Simulation summary

Formula  Case  Functional  Remark  Most stable defect charge state with the Fermi energy at the amorphous In3GaZn2O8 valence-band edge [e]  Stable charge state with the Fermi level at the conduction band minimum of a-In3GaZn2O8 [e]
oxygen vacancy (V_O) close to the interface between amorphous Al2O3 and amorphous In3GaZn2O8  2.6 Å into the amorphous In3GaZn2O8 from interface 1  HISS  one site in one model; shallow levels aren't counted; the defect moves or rebonds away from this site; a lower structure may be missing  2  0.00